Simulation summary

Q: What does r²SCAN give for trigonal CsNaMn4P4 [P-3m1]?
A: The net spin moment is 0.00 μB/atom.

Q: What does r²SCAN give for tetragonal AcNbO4 [I4_1/a]?
A: The cell volume per atom is 15.3 Å3/atom.

Q: What does DD-RSH-CAM with spin-orbit coupling give for LuBiO3 [Pna21]?
A: The theoretical energy band gap is 4.54 eV.

Task: estimate the r²SCANh result for trigonal BaMg2Bi2 [P-3m1].
Answer: net spin moment 0.00 μB/atom